crystal  space group  theory  quadrupole coupling size (Ni) [MHz]  highest NQR line (Ni) [MHz]  field gradient Vzz (Zn) [×10²¹ V/m²]  field gradient's asymmetry (Zn)  quadrupole coupling size (Zn) [MHz]  highest NQR line (Zn) [MHz]
tetragonal CoNiZnAl  P4mm  r2SCAN meta-GGA  0.437  0.219  -0.13  0.00  0.378  0.113